Relaxed structures from a DFT study of an O vacancy near the interface of Al2O3 on As-terminated GaAs(001)

They can include metastable forms and reference structures, such as a clean host or a free molecule. Learned potentials proposed many of the starting structures, and made any amorphous part.

A periodic cell (Al56As56Ga48H4O77, charge +2), relaxed in r2SCAN:
241
Lattice="11.3358 0 0 0 11.3358 0 -0.0883 -0.3394 31.3893" pbc="T T T"
As 3.674 3.387 0.152
As 1.159 6.475 0.236
As 7.594 7.324 0.24
As 0.965 0.428 0.291
H 0.086 5.425 0.471
As 10.417 10.006 0.511
As 4.883 10.13 0.74
As 6.614 0.544 0.918
Ga 8.625 5.272 1.358
Ga 11.207 2.481 1.556
Ga 2.74 5.181 1.636
Ga 5.429 2.636 1.732
Ga 0.094 8.061 1.782
Ga 5.946 8.159 1.851
Ga 2.802 11.021 1.853
Ga 8.659 10.892 2.057
As 7.113 3.964 2.956
As 4.28 6.689 2.977
As 1.346 3.806 3.108
As 9.891 6.664 3.075
As 1.491 9.48 3.211
As 4.161 1.155 3.265
As 9.986 1.151 3.252
As 7.193 9.517 3.423
Ga 8.457 2.559 4.543
Ga 5.689 5.31 4.469
Ga 11.319 5.279 4.524
Ga 2.917 8.048 4.567
Ga 0.045 10.959 4.608
Ga 5.651 11.023 4.642
Ga 2.75 2.528 4.668
Ga 8.594 8.022 4.693
As 7.094 1.111 5.997
As 4.263 3.942 5.971
As 9.897 3.915 5.996
As 1.437 6.673 5.962
As 7.066 6.666 6.014
As 4.256 9.538 6
As 9.976 9.536 6.025
As 1.409 1.042 6.057
Ga 5.659 2.514 7.409
Ga 11.303 2.47 7.429
Ga 2.848 5.313 7.434
Ga 0.055 8.114 7.414
Ga 5.684 8.141 7.423
Ga 8.517 10.98 7.406
Ga 8.492 5.292 7.453
Ga 2.844 10.958 7.451
As 4.268 1.076 8.831
As 1.412 3.884 8.836
As 9.93 6.731 8.828
As 7.098 9.566 8.835
As 9.908 1.053 8.857
As 7.072 3.888 8.863
As 4.253 6.748 8.85
As 1.426 9.533 8.853
Ga 2.838 2.477 10.264
Ga 8.487 2.47 10.276
Ga -0.012 5.303 10.254
Ga 5.676 5.34 10.265
Ga 2.836 8.146 10.288
Ga 8.516 8.142 10.259
Ga -0.011 10.94 10.259
Ga 5.693 11.009 10.255
As 1.415 1.026 11.651
As 7.108 1.058 11.722
As 4.258 3.935 11.673
As 9.869 3.929 11.682
As 1.409 6.704 11.686
As 7.107 6.73 11.705
As 4.253 9.605 11.661
As 9.892 9.551 11.711
Ga 11.278 2.439 12.989
Ga 5.688 8.209 13.041
Ga 5.718 2.562 13.074
Ga 2.83 5.315 13.128
Ga 11.287 8.079 13.089
Ga 2.853 11.003 13.118
Ga 8.475 5.312 13.206
Ga 8.505 10.97 13.184
As 1.381 3.782 14.408
As 9.959 1.094 14.524
As 4.29 1.191 14.468
As 4.309 6.808 14.493
As 1.397 9.498 14.458
As 9.932 6.705 14.638
As 7.028 9.537 14.581
As 7.061 3.879 14.671
Ga 2.867 2.564 15.939
Ga 11.264 5.034 15.899
Ga 2.842 8.173 15.911
Ga 0.062 10.942 15.886
Ga 5.684 11.139 15.901
Ga 5.524 5.309 16.01
Ga 8.522 8.185 16.042
Ga 8.562 2.436 16.082
As 1.948 6.063 17.033
As 9.505 10.11 17.08
As 3.718 10.217 17.157
As 1.877 0.661 17.302
As 10.179 3.575 17.506
As 3.741 4.35 17.455
As 7.096 6.658 17.489
As 7.053 1.032 17.571
H 5.957 2.12 17.758
H 1.471 6.272 18.458
Al 8.776 5.206 18.599
Al 9.981 9.843 19.33
Al 4.218 10.326 19.507
Al 6.344 7.434 19.647
O 9.828 6.068 19.739
Al 1.426 0.636 19.844
O 10.806 8.388 20.043
O 5.038 8.792 20.01
O 0.079 10.735 20.015
O 8.214 4.336 20.15
O 8.389 10.143 20.138
O 5.293 0.323 20.151
O 2.542 10.375 20.151
Al 7.258 0.154 20.259
O 5.022 6.329 20.347
O 2.129 7.528 20.286
Al 1.102 9.189 20.368
O 2.702 1.904 20.524
O 5.43 3.269 20.538
O 8.256 1.601 20.635
Al 4.428 1.756 20.743
O 0.322 1.884 20.748
Al 3.859 7.639 20.661
O 7.704 7.73 20.728
Al 7.259 3.084 20.799
O 0.349 4.576 20.883
O 2.775 4.662 20.92
Al 1.49 5.927 20.899
Al 9.539 7.392 20.925
Al 9.877 4.723 20.999
Al 4.526 4.794 21.028
Al 1.525 3.208 21.198
Al 10.011 1.603 21.368
Al 7.812 9.233 21.791
O 9.709 3.218 22.134
O 7.136 10.915 22.11
O 9.663 6.038 22.211
O 9.496 8.824 22.211
O 0.995 9.222 22.173
O 3.713 7.807 22.407
O 10.154 0.302 22.528
O 4.548 1.799 22.522
O 7.031 3.105 22.584
O 1.311 6.486 22.612
Al 10.764 9.985 22.582
O 4.799 4.817 22.802
Al 2.044 8.087 23.025
O 4.076 10.293 22.958
O 6.661 8.517 23.101
Al 5.393 3.189 23.181
Al 4.933 8.851 23.196
O 1.595 3.494 23.297
Al 8.56 3.061 23.464
Al 4.244 0.478 23.649
Al 7.424 0.111 23.776
Al 1.325 5.219 23.855
Al 9.517 5.948 23.937
O 8.491 1.496 24.198
O 11.032 10.2 24.33
O 8.518 4.498 24.443
O 5.836 0.426 24.522
Al 1.545 2.197 24.543
O 8.721 7.408 24.474
Al 9.954 0.393 24.603
O 2.857 1.023 24.613
O 8.583 10.381 24.584
O 11.199 1.768 24.73
Al 4.594 5.226 24.673
O 11.076 5.462 24.725
O 2.789 5.755 24.717
O 2.079 8.647 24.718
O 4.995 3.406 24.844
Al 6.802 7.689 24.764
O 4.965 8.242 24.874
O 6.297 5.971 25.033
Al 9.135 8.892 25.381
Al 0.741 9.557 25.535
Al 3.579 8.847 25.779
Al 7.515 4.938 25.88
O 7.536 8.555 26.25
O 4.11 10.467 26.24
Al 5.581 0.136 26.254
O 10.708 8.678 26.382
Al 2.826 0.509 26.456
O 10.064 0.494 26.544
O 1.644 2.235 26.482
O 4.198 5.007 26.514
O 1.565 10.651 26.527
Al 11.076 1.98 26.553
Al 4.818 3.353 26.641
Al 10.757 5.197 26.557
O 8.95 5.734 26.647
Al 2.749 5.97 26.571
O 4.525 1.511 26.829
O 6.584 3.82 26.947
O 10.441 3.538 27.019
O 1.107 5.582 26.998
O 3.168 7.664 26.993
O 7.008 -0.055 27.106
Al 7.608 8.472 27.981
Al 11.029 8.624 28.194
Al 10.243 0.241 28.307
Al 1.756 2.504 28.355
O 3.659 3.163 28.353
Al 8.78 5.806 28.434
O 7.291 6.793 28.432
O -0.076 1.717 28.463
O 2.595 0.86 28.556
Al 6.806 3.634 28.748
O 10.514 5.609 28.662
O 1.036 7.632 28.719
O 9.301 8.55 28.662
O 0.086 10.284 28.713
Al 6.932 0.165 28.818
Al 4.44 1.479 28.788
Al 2.936 7.743 28.789
O 8.441 4.161 28.918
O 6.227 1.996 29
Al 10.459 3.614 29.042
Al 1.01 5.761 28.951
O 2.895 5.878 28.952
O 5.092 -0.156 29.074
O 0.99 3.9 29.103
O 8.772 -0.04 29.242
O 4.764 7.795 29.338
O 2.936 9.488 29.31
O 6.996 9.527 29.292
O 5.615 4.884 29.369
Al 1.71 10.776 29.377
Al 3.877 4.486 29.595
Al 6.058 6.595 29.738
Al 4.754 9.575 29.751
Al 8.709 9.626 30.072
H 6.863 0.445 30.842
As 9.541 3.077 31.377

A periodic cell (Al56As56Ga48H4O77, charge +2), relaxed in r2SCAN:
241
Lattice="11.3358 0 0 0 11.3358 0 -0.0883 -0.3394 31.3893" pbc="T T T"
As 9.636 3.443 0.001
As 3.686 3.423 0.182
As 1.18 6.498 0.226
As 7.602 7.341 0.25
As 0.96 0.435 0.308
H 0.106 5.444 0.441
As 10.414 10.012 0.522
As 4.889 10.145 0.756
As 6.618 0.558 0.933
Ga 8.637 5.29 1.367
Ga 11.208 2.494 1.563
Ga 2.745 5.202 1.647
Ga 5.436 2.651 1.747
Ga 0.102 8.071 1.777
Ga 5.95 8.174 1.859
Ga 2.804 11.032 1.861
Ga 8.661 10.902 2.065
As 7.121 3.978 2.961
As 4.286 6.703 2.984
As 1.348 3.819 3.111
As 9.903 6.675 3.077
As 1.497 9.485 3.212
As 4.164 1.166 3.271
As 9.99 1.16 3.256
As 7.198 9.526 3.43
Ga 8.46 2.568 4.542
Ga -0.014 5.285 4.525
Ga 5.693 5.317 4.468
Ga 2.921 8.056 4.567
Ga 0.049 10.964 4.603
Ga 5.653 11.03 4.641
Ga 2.75 2.538 4.666
Ga 8.602 8.028 4.691
As 7.098 1.116 5.992
As 4.267 3.948 5.967
As 9.9 3.92 5.994
As 1.443 6.677 5.958
As 7.072 6.671 6.01
As 4.26 9.543 5.997
As 9.982 9.54 6.021
As 1.413 1.046 6.051
Ga 5.661 2.516 7.399
Ga 11.306 2.471 7.419
Ga 2.85 5.315 7.426
Ga 8.494 5.294 7.445
Ga 0.06 8.115 7.405
Ga 5.688 8.144 7.413
Ga 2.847 10.961 7.442
Ga 8.52 10.982 7.395
As 4.272 1.075 8.819
As 9.911 1.053 8.845
As 1.416 3.881 8.823
As 4.258 6.748 8.838
As 9.936 6.73 8.816
As 1.43 9.533 8.841
As 7.103 9.566 8.822
As 7.075 3.888 8.852
Ga 2.842 2.474 10.248
Ga -0.011 5.295 10.236
Ga 5.678 5.337 10.248
Ga 8.52 8.139 10.24
Ga -0.009 10.938 10.242
Ga 5.696 11.006 10.238
Ga 8.488 2.467 10.259
Ga 2.838 8.143 10.271
As 1.418 1.024 11.631
As 4.257 9.599 11.641
As 7.111 1.053 11.703
As 4.263 3.929 11.654
As 9.868 3.923 11.665
As 1.411 6.694 11.662
As 7.114 6.724 11.683
As 9.895 9.547 11.69
Ga 11.277 2.43 12.967
Ga 5.695 8.199 13.014
Ga 5.725 2.558 13.052
Ga 2.832 5.305 13.103
Ga 11.285 8.065 13.056
Ga 2.855 10.998 13.091
Ga 8.473 5.303 13.187
Ga 8.506 10.962 13.159
As 4.295 1.184 14.438
As 1.374 3.778 14.382
As 1.402 9.477 14.413
As 9.96 1.08 14.501
As 4.32 6.792 14.458
As 9.927 6.701 14.61
As 7.031 9.527 14.553
As 7.066 3.868 14.658
Ga 0.054 10.901 15.835
Ga 2.865 2.556 15.897
Ga 11.261 5.041 15.87
Ga 2.85 8.156 15.86
Ga 5.693 11.133 15.866
Ga 5.524 5.3 15.991
Ga 8.515 8.175 16.018
Ga 8.57 2.418 16.065
As 1.939 6.079 16.991
As 9.509 10.087 17.061
As 3.737 10.188 17.109
As 1.886 0.609 17.213
As 3.712 4.347 17.423
As 7.056 1.014 17.545
As 10.18 3.586 17.482
As 7.081 6.656 17.473
H 5.963 2.106 17.732
H 1.492 6.345 18.408
Al 8.753 5.201 18.575
Al 9.986 9.793 19.308
Al 4.236 10.292 19.465
Al 6.348 7.414 19.647
Al 1.436 0.528 19.702
O 9.783 6.068 19.72
O 10.81 8.346 20.039
O 5.044 8.765 19.986
O 0.102 10.669 19.959
O 5.306 0.288 20.127
O 8.197 4.322 20.122
O 8.394 10.114 20.116
O 2.554 10.316 20.102
Al 7.273 0.131 20.241
O 2.725 1.86 20.284
O 5.016 6.308 20.338
O 2.131 7.473 20.311
Al 1.104 9.132 20.369
O 0.305 1.875 20.476
O 5.425 3.236 20.504
O 8.268 1.586 20.58
Al 1.52 3.206 20.571
Al 4.425 1.719 20.701
O 0.352 4.571 20.747
Al 3.865 7.628 20.665
O 7.701 7.715 20.738
Al 7.257 3.055 20.761
O 2.767 4.596 20.799
Al 9.538 7.38 20.926
Al 9.87 4.719 20.962
Al 4.521 4.76 20.987
Al 1.508 5.893 20.986
Al 10.045 1.6 21.272
Al 7.821 9.228 21.79
O 9.734 3.203 22.069
O 7.162 10.922 22.096
O 9.706 6.025 22.2
O 9.509 8.829 22.206
O 1.002 9.193 22.172
O 10.226 0.318 22.438
O 3.729 7.83 22.405
O 4.492 1.797 22.485
O 7.032 3.074 22.546
Al 10.782 9.996 22.581
O 1.352 6.457 22.67
O 4.761 4.798 22.762
O 4.069 10.321 22.953
Al 5.382 3.179 23.134
Al 2.067 8.082 23.052
O 6.66 8.537 23.092
Al 4.936 8.887 23.199
Al 8.583 3.056 23.41
Al 4.219 0.501 23.663
Al 7.435 0.119 23.766
O 1.713 3.66 23.771
Al 9.527 5.972 23.935
Al 1.377 5.324 24.063
O 8.523 1.496 24.166
O 11.053 10.239 24.325
O 8.527 4.5 24.391
O 5.838 0.438 24.513
O 8.697 7.421 24.456
Al 9.97 0.406 24.648
O 8.599 10.393 24.583
O 2.864 1.024 24.679
Al 1.568 2.236 24.692
Al 4.583 5.227 24.66
O 2.087 8.685 24.729
O 11.215 1.753 24.787
O 5.064 3.404 24.809
O 11.059 5.603 24.789
O 2.888 5.981 24.776
Al 6.791 7.7 24.759
O 4.986 8.297 24.88
O 6.282 5.976 25.018
Al 9.122 8.891 25.384
Al 0.74 9.574 25.541
Al 7.513 4.926 25.834
Al 3.586 8.855 25.795
Al 5.585 0.137 26.25
O 7.533 8.559 26.252
O 4.116 10.472 26.271
O 10.698 8.695 26.378
Al 2.818 0.49 26.505
O 4.187 4.927 26.502
O 10.052 0.49 26.587
Al 11.064 1.979 26.603
O 1.633 2.175 26.585
Al 4.872 3.318 26.595
Al 10.76 5.231 26.587
O 8.919 5.722 26.625
Al 2.816 5.988 26.646
O 1.571 10.616 26.581
O 4.54 1.518 26.849
O 6.612 3.808 26.934
O 10.453 3.555 27.027
O 1.151 5.568 26.979
O 3.226 7.689 27.037
O 7.008 -0.053 27.112
Al 7.606 8.476 27.983
Al 11.027 8.634 28.195
Al 10.224 0.238 28.354
Al 1.778 2.508 28.413
O 3.637 3.142 28.414
Al 8.773 5.802 28.404
O 7.295 6.799 28.441
O 11.199 1.739 28.526
O 2.597 0.846 28.606
O 10.52 5.661 28.589
Al 6.821 3.636 28.741
O 1.048 7.641 28.705
O 9.295 8.569 28.664
O 0.079 10.288 28.745
Al 6.928 0.17 28.825
Al 4.445 1.482 28.806
Al 2.946 7.759 28.818
O 8.459 4.162 28.92
Al 1.017 5.765 28.923
O 2.911 5.874 28.912
O 6.236 2.004 29.007
Al 10.457 3.582 29.039
O 5.099 -0.148 29.097
O 0.975 3.913 29.116
O 8.748 -0.048 29.276
O 6.973 9.517 29.298
O 5.629 4.885 29.362
O 4.764 7.786 29.384
O 2.947 9.49 29.353
Al 1.711 10.765 29.408
Al 3.892 4.489 29.603
Al 6.07 6.595 29.752
Al 4.779 9.575 29.77
Al 8.687 9.607 30.094
H 6.861 0.458 30.858

A periodic cell (Al56As56Ga48H4O77), relaxed in r2SCAN:
241
Lattice="11.3358 0 0 0 11.3358 0 -0.0883 -0.3394 31.3893" pbc="T T T"
As 9.636 3.472 0.057
As 3.648 3.537 0.276
As 1.139 6.538 0.283
As 7.543 7.308 0.32
As 0.88 0.398 0.394
H 0.072 5.481 0.516
As 10.342 10.011 0.584
As 4.859 10.148 0.743
As 6.568 0.581 0.939
Ga 8.591 5.283 1.408
Ga 11.17 2.522 1.634
Ga 2.715 5.275 1.703
Ga 5.386 2.679 1.762
Ga 0.053 8.064 1.833
Ga 5.901 8.18 1.886
Ga 2.764 11.017 1.897
Ga 8.586 10.935 2.096
As 7.08 3.975 3.009
As 4.244 6.741 3.059
As 9.847 6.678 3.133
As 1.324 3.852 3.161
As 4.13 1.167 3.291
As 9.943 1.165 3.303
As 1.452 9.486 3.266
As 7.147 9.536 3.462
Ga 5.656 5.328 4.502
Ga 8.415 2.575 4.582
Ga 11.277 5.292 4.567
Ga 2.877 8.072 4.628
Ga 0.007 10.973 4.64
Ga 2.715 2.544 4.688
Ga 8.552 8.041 4.723
Ga 5.609 11.039 4.669
As 7.054 1.121 6.029
As 9.857 3.927 6.036
As 4.229 3.953 5.999
As 1.398 6.684 6.004
As 4.219 9.564 6.044
As 1.376 1.058 6.083
As 7.03 6.682 6.05
As 9.939 9.548 6.056
Ga 5.622 2.526 7.43
Ga 11.268 2.481 7.45
Ga 0.017 8.125 7.439
Ga 5.647 8.156 7.447
Ga 8.48 10.992 7.425
Ga 2.812 5.319 7.457
Ga 8.454 5.305 7.48
Ga 2.807 10.978 7.479
As 9.896 6.741 8.848
As 4.234 1.09 8.853
As 9.874 1.061 8.873
As 1.377 3.89 8.854
As 7.035 3.897 8.883
As 4.218 6.756 8.866
As 1.39 9.543 8.871
As 7.066 9.577 8.852
Ga 2.803 2.486 10.278
Ga 8.453 2.477 10.286
Ga 5.638 5.348 10.276
Ga 11.289 5.308 10.265
Ga 2.8 8.152 10.299
Ga 8.482 8.151 10.27
Ga 11.289 10.947 10.27
Ga 5.662 11.019 10.267
As 1.381 1.031 11.651
As 7.079 1.063 11.728
As 4.219 3.944 11.678
As 9.833 3.935 11.684
As 1.376 6.705 11.69
As 7.075 6.736 11.702
As 4.223 9.61 11.659
As 9.862 9.555 11.716
Ga 11.242 2.441 12.986
Ga 5.66 8.213 13.037
Ga 5.686 2.571 13.068
Ga 2.792 5.317 13.139
Ga 11.254 8.078 13.09
Ga 2.821 11.005 13.111
Ga 8.439 5.319 13.205
Ga 8.477 10.97 13.191
As 4.258 1.19 14.438
As 1.336 3.779 14.404
As 1.373 9.491 14.438
As 9.936 1.092 14.515
As 4.282 6.813 14.477
As 9.897 6.707 14.629
As 7.005 9.528 14.57
As 7.026 3.892 14.653
Ga 2.832 2.549 15.918
Ga 11.212 5.031 15.9
Ga 2.822 8.177 15.9
Ga 0.047 10.933 15.871
Ga 5.664 11.146 15.865
Ga 5.487 5.314 16.003
Ga 8.517 2.433 16.054
Ga 8.493 8.178 16.052
As 1.912 6.065 16.992
As 9.496 10.095 17.067
As 3.712 10.211 17.128
As 1.867 0.633 17.259
As 3.699 4.346 17.417
As 7.034 1.024 17.508
As 10.104 3.583 17.49
As 7.048 6.671 17.485
H 5.942 2.117 17.685
H 1.449 6.3 18.414
Al 8.686 5.197 18.61
Al 10.001 9.83 19.32
Al 4.265 10.319 19.484
O 9.74 6.101 19.697
Al 6.358 7.416 19.683
Al 1.458 0.644 19.821
O 0.149 10.7 19.907
O 10.82 8.377 20.033
O 5.066 8.783 19.982
O 5.343 0.326 20.095
O 8.401 10.126 20.11
O 2.603 10.387 20.144
O 2.738 1.971 20.247
O 8.175 4.336 20.18
O 2.173 7.543 20.219
Al 7.275 0.131 20.298
O 5.053 6.308 20.341
Al 1.141 9.181 20.335
O 8.236 1.612 20.55
O 0.29 1.935 20.516
O 5.463 3.287 20.472
Al 4.448 1.815 20.622
O 0.349 4.618 20.651
Al 3.898 7.618 20.651
O 2.821 4.681 20.813
Al 1.532 5.92 20.79
O 7.708 7.732 20.773
Al 7.223 3.074 20.858
Al 9.89 4.739 20.936
Al 9.555 7.403 20.929
Al 1.534 3.237 21.008
Al 4.577 4.776 21.141
Al 10.016 1.622 21.219
Al 7.829 9.211 21.846
O 9.709 3.218 22.052
O 1.009 9.185 22.131
O 7.212 10.909 22.126
O 9.705 6.032 22.182
O 9.533 8.84 22.231
O 10.166 0.3 22.327
O 4.42 1.673 22.382
O 3.722 7.846 22.375
O 1.303 6.439 22.501
O 7 2.851 22.646
Al 10.818 10.037 22.551
O 4.845 4.904 22.817
O 1.428 3.497 22.931
Al 3.213 0.433 22.969
Al 2.038 8.008 22.962
O 4.075 10.324 23.085
O 6.649 8.552 23.17
Al 4.901 8.874 23.267
Al 8.6 3.023 23.419
Al 1.345 1.81 23.606
Al 5.536 2.322 23.564
Al 1.305 5.123 23.706
Al 7.587 0.148 23.758
Al 9.518 5.923 23.908
O 8.698 1.49 24.209
O 11.169 10.335 24.283
O 6.101 0.828 24.449
O 8.508 4.471 24.379
Al 4.62 5.088 24.54
O 8.726 7.371 24.482
O 2.788 1.177 24.569
O 2.744 5.629 24.603
O 2.033 8.496 24.649
O 8.687 10.385 24.64
O -0.026 1.777 24.705
O 11.091 5.406 24.66
Al 10.055 0.402 24.754
Al 6.707 7.665 24.819
O 5 3.329 24.865
O 4.9 8.235 24.92
O 6.303 5.942 25.068
Al 9.106 8.834 25.398
Al 0.78 9.492 25.448
Al 7.514 4.888 25.843
Al 3.477 8.992 25.806
Al 5.656 0.287 26.089
O 4.275 10.554 26.072
Al 2.883 0.531 26.217
O 7.543 8.508 26.29
O 10.727 8.716 26.334
Al 2.74 6.007 26.378
O 1.92 10.333 26.415
Al 0.021 1.987 26.489
O 4.153 4.999 26.461
Al 10.834 5.122 26.478
O 10.295 0.523 26.606
O 9.009 5.614 26.623
Al 4.763 3.364 26.667
O 4.525 1.515 26.849
O 1.744 1.853 26.885
O 7.052 0.025 27.006
O 10.637 3.479 27.008
O 6.573 3.804 26.951
O 1.141 5.608 26.983
O 3.163 7.665 26.96
Al 7.697 8.403 28.017
Al 11.116 8.675 28.154
Al 10.343 0.313 28.378
O 3.756 3.138 28.435
Al 8.851 5.654 28.404
O 7.436 6.73 28.507
Al 1.796 2.378 28.614
O 9.399 8.604 28.646
Al 6.97 0.141 28.72
Al 6.826 3.57 28.731
O 10.561 5.521 28.717
O 1.056 7.621 28.705
O 0.213 10.332 28.703
Al 4.474 1.402 28.768
O 11.229 1.78 28.758
Al 2.98 7.705 28.757
O 8.491 4.022 28.888
Al 1.061 5.742 28.913
O 5.166 -0.233 29.023
O 6.261 1.933 29.025
O 2.699 0.881 29.113
Al 10.572 3.55 29.09
O 2.929 5.896 29.073
O 8.816 -0.005 29.207
O 1.092 3.903 29.175
O 4.862 7.781 29.284
O 7.097 9.516 29.275
O 5.673 4.854 29.388
O 2.973 9.422 29.379
Al 3.918 4.487 29.627
Al 1.783 10.736 29.577
Al 6.117 6.558 29.746
Al 4.794 9.537 29.739
Al 8.788 9.687 30.019
H 6.861 0.418 30.874

A periodic cell (Al56As56Ga48H4O77, charge +2), relaxed in r2SCAN:
241
Lattice="11.3358 0 0 0 11.3358 0 -0.0883 -0.3394 31.3893" pbc="T T T"
As 9.621 3.456 0.022
As 3.649 3.496 0.225
As 1.155 6.503 0.255
As 7.562 7.344 0.265
As 0.893 0.427 0.372
H 0.095 5.444 0.501
As 10.357 10.032 0.549
As 4.868 10.171 0.728
As 6.594 0.588 0.898
Ga 8.616 5.301 1.378
Ga 11.189 2.525 1.596
Ga 5.418 2.686 1.73
Ga 2.749 5.252 1.677
Ga 0.076 8.082 1.787
Ga 5.923 8.2 1.861
Ga 2.784 11.043 1.879
Ga 8.621 10.943 2.079
As 7.112 3.986 2.976
As 4.279 6.738 3.021
As 1.35 3.848 3.133
As 9.887 6.686 3.096
As 1.484 9.49 3.229
As 4.167 1.182 3.269
As 9.975 1.179 3.281
As 7.178 9.547 3.436
Ga 5.696 5.336 4.479
Ga 11.319 5.302 4.542
Ga 8.455 2.588 4.562
Ga 2.916 8.078 4.595
Ga 0.046 10.98 4.613
Ga 2.756 2.555 4.67
Ga 8.594 8.052 4.695
Ga 5.648 11.052 4.651
As 7.103 1.128 6.013
As 9.908 3.933 6.016
As 4.278 3.959 5.982
As 1.447 6.688 5.983
As 7.081 6.686 6.026
As 4.266 9.564 6.019
As 9.986 9.552 6.034
As 1.425 1.058 6.06
Ga -0.01 2.485 7.428
Ga 5.677 2.533 7.415
Ga 2.868 5.327 7.44
Ga 0.071 8.132 7.419
Ga 5.702 8.161 7.424
Ga 8.536 10.997 7.408
Ga 8.51 5.314 7.459
Ga 2.861 10.981 7.456
As 4.295 1.087 8.839
As 1.442 3.888 8.841
As 9.958 6.743 8.836
As 7.128 9.575 8.84
As 9.941 1.061 8.861
As 7.101 3.901 8.871
As 4.284 6.757 8.856
As 1.454 9.544 8.859
Ga 0.022 5.31 10.245
Ga 5.728 11.019 10.249
Ga 2.875 2.486 10.264
Ga 8.528 2.483 10.268
Ga 5.713 5.353 10.266
Ga 2.871 8.156 10.283
Ga 8.55 8.152 10.259
Ga 0.025 10.948 10.259
As 1.46 1.029 11.654
As 7.16 1.059 11.711
As 4.305 3.937 11.673
As 9.913 3.936 11.682
As 1.452 6.702 11.679
As 7.155 6.734 11.712
As 9.94 9.549 11.714
As 4.3 9.606 11.659
Ga -0.01 2.446 12.978
Ga 5.741 8.215 13.039
Ga 5.787 2.569 13.054
Ga 2.878 5.317 13.113
Ga -0.005 8.063 13.08
Ga 2.906 11.003 13.107
Ga 8.53 5.318 13.207
Ga 8.56 10.975 13.17
As 4.375 1.183 14.443
As 1.434 3.783 14.402
As 1.458 9.472 14.438
As 10.015 1.098 14.516
As 4.37 6.793 14.479
As 7.104 9.534 14.576
As 7.13 3.872 14.669
As 9.995 6.694 14.657
Ga 0.104 10.908 15.836
Ga 2.972 2.585 15.883
Ga 0 5.021 15.919
Ga 2.906 8.147 15.889
Ga 5.78 11.145 15.883
Ga 5.592 5.299 15.993
Ga 8.63 2.433 16.088
Ga 8.588 8.185 16.051
As 2.026 6.043 17.042
As 9.562 10.129 17.079
As 3.831 10.177 17.105
As 2 0.611 17.167
As 3.818 4.331 17.441
As 10.239 3.565 17.538
As 7.149 6.652 17.477
As 7.115 1.052 17.586
H 6.013 2.136 17.749
H 1.558 6.238 18.476
Al 8.829 5.217 18.602
Al 10.042 9.955 19.337
Al 4.334 10.304 19.46
Al 1.692 0.475 19.607
Al 6.366 7.423 19.623
O 9.883 6.099 19.738
O 5.087 8.778 19.997
O 0.18 10.894 19.989
O 5.309 0.357 20.106
O 10.83 8.498 20.066
O 2.634 10.301 20.087
O 8.255 4.347 20.152
O 8.456 10.179 20.151
Al 7.329 0.187 20.288
O 2.645 1.914 20.334
O 5.04 6.34 20.324
O 2.135 7.545 20.29
Al 1.135 9.209 20.4
O 5.459 3.291 20.473
Al 4.413 1.805 20.626
O 8.347 1.612 20.713
Al 3.877 7.649 20.658
O 7.72 7.746 20.693
Al 7.295 3.085 20.8
O 0.368 4.511 20.792
O 2.813 4.685 20.862
Al 1.49 5.916 20.855
Al 9.551 7.417 20.911
Al 9.9 4.733 21.008
Al 4.566 4.809 21.014
Al 1.619 3.273 21.261
Al 10.075 1.591 21.63
O 0.569 1.841 21.802
Al 7.8 9.225 21.791
O 7.127 10.913 22.086
O 9.682 3.259 22.191
O 9.686 6.049 22.202
O 9.469 8.77 22.213
O 1 9.248 22.201
O 4.429 1.859 22.412
O 3.717 7.802 22.403
O 10.089 0.17 22.629
O 6.975 3.086 22.572
O 1.296 6.473 22.569
Al 10.725 9.876 22.664
O 4.799 4.826 22.782
O 4.119 10.302 22.811
Al 2.043 8.051 23.019
O 6.659 8.511 23.09
Al 5.328 3.176 23.178
O 1.659 3.626 23.179
Al 4.936 8.863 23.189
Al 4.143 0.491 23.519
Al 8.484 3.095 23.485
Al 1.185 1.946 23.574
Al 7.357 0.141 23.757
Al 1.339 5.246 23.874
Al 9.51 5.961 23.936
O 8.456 1.51 24.175
O 2.596 1.026 24.278
O 5.746 0.56 24.402
O 8.464 4.539 24.427
O 10.836 9.963 24.433
O 8.733 7.429 24.47
O 11.177 1.692 24.649
O 8.467 10.402 24.617
Al 9.854 0.356 24.669
Al 4.576 5.245 24.677
O 11.071 5.473 24.71
O 2.792 5.835 24.711
O 2.042 8.619 24.699
O 4.941 3.423 24.834
Al 6.816 7.717 24.784
O 4.963 8.296 24.876
O 6.274 6.004 25.042
Al 9.186 8.92 25.366
Al 0.703 9.458 25.591
Al 3.538 8.881 25.751
Al 7.472 4.946 25.887
O 3.999 10.572 25.938
Al 5.472 0.209 26.137
Al 2.648 0.608 26.114
O 7.581 8.539 26.274
O 10.105 0.504 26.536
Al 11.191 1.969 26.475
O 4.172 5.033 26.508
Al 10.76 5.177 26.547
O 10.705 8.611 26.482
O 1.541 10.638 26.453
Al 4.731 3.36 26.65
O 8.937 5.69 26.644
Al 2.739 6.009 26.592
O 4.376 1.516 26.744
O 1.647 2.036 26.696
O 10.503 3.503 26.94
O 6.528 3.809 26.924
O 6.914 0.002 26.966
O 1.095 5.61 26.994
O 3.146 7.721 27.002
Al 7.649 8.411 28
Al 10.236 0.261 28.313
Al 11.027 8.628 28.276
O 3.699 3.151 28.361
Al 8.773 5.707 28.429
Al 1.715 2.416 28.474
O 7.318 6.741 28.462
O 11.152 1.756 28.572
Al 6.883 0.134 28.69
Al 4.368 1.413 28.726
Al 6.769 3.577 28.718
O 10.503 5.547 28.659
O 9.304 8.555 28.733
O 0.1 10.31 28.742
O 1.026 7.613 28.768
Al 2.917 7.739 28.815
O 5.059 -0.225 28.943
O 6.169 1.939 28.948
O 8.43 4.053 28.873
Al 1 5.732 28.948
O 2.89 5.869 28.924
O 2.583 0.911 28.961
Al 10.473 3.535 29.041
O 0.997 3.885 29.128
O 8.718 -0.039 29.166
O 6.977 9.518 29.24
O 4.759 7.772 29.343
O 5.623 4.858 29.372
O 2.913 9.466 29.371
Al 1.703 10.771 29.526
Al 3.877 4.475 29.591
Al 4.751 9.556 29.735
Al 6.054 6.569 29.752
Al 8.668 9.666 30.069
H 6.844 0.436 30.818
